Computed values

| compound | space group | case | method | remark | result |
|---|---|---|---|---|---|
| Ti3Co4Al | P4/mmm | - | SCAN | doubtful: it includes the strain energy of another functional's geometry | formation energy -0.61 eV/atom |
| AuCoCl₃ | Cmc2₁ | - | r2SCAN+D3(BJ) | - | formation energy -0.58 eV/atom |
| mitrofanovite Pt₃Te₄ | R3̄m | at 0.5 GPa | DFT (PBEsol) | - | average DOS within approximately ±0.2 eV of the Fermi level 0.321 states/eV per atom |
| Zr₃Pt₂NiGe₃ | P3m1 | +1% biaxial strain in the (11-20) plane | r2SCAN+SOC | - | mh* (harmonic average over directions) 0.454 m0; strain energy per atom 3.069 meV atom⁻¹; average in-plane stress (σxx + σyy)/2 (tensile > 0) 2.596 GPa |
| C10H22 | P-1 | at 1 GPa | non-SCC DFTB+LJ (tight binding) | doubtful | CBM effective mass 9.14 m0 |
| Hf₂MnPt₉ | I4/mmm | - | PET-OMat-S (machine-learned potential) | not the ground state | modulus of rigidity (Hill average) 30.53 GPa; Young's modulus (Voigt–Reuss–Hill average) 87.56 GPa; elastic stiffness c11 313.3 GPa; elastic stiffness c12 168.2 GPa; elastic stiffness c13 182.3 GPa; elastic stiffness c33 305.5 GPa |
| CoPt₁₂Ni₃ | P4/mmm | - | SOGGA | - | magnetic moment 0.36 Bohr magnetons per atom |
| C₁₈H₁₀O₄ | P1̄ | - | r2SCAN+D3(BJ)-ATM | - | formation energy -0.24 eV/atom |
| Zn₄SSe₃ | Pmm2 | - | r2SCAN meta-GGA | - | polycrystalline transverse sound velocity 2.500 km/s; Debye characteristic temperature from elastic data 297.1 K |
| TaMn₄Au | F4̄3m | - | HSE06 hybrid DFT | doubtful | aggregate compressional wave velocity VP 4.138 km/s; polycrystalline transverse sound velocity 2.407 km/s; Debye characteristic temperature from elastic data 312.1 K |
| C5H5BrIN | P21/m | - | HSE06+D3 | - | mass density 2.444 g/cm3; mean NN distance 1.259 Å; unit-cell parameter a 6.952 Å; unit-cell parameter b 6.781 Å; unit cell dimension c 8.438 Å; conventional-cell β 102.4 ° |
| LuSi2 | I41/amd | - | LDA (VWN) | - | average DOS within approximately ±0.2 eV of the Fermi level 0.354 states/eV per atom |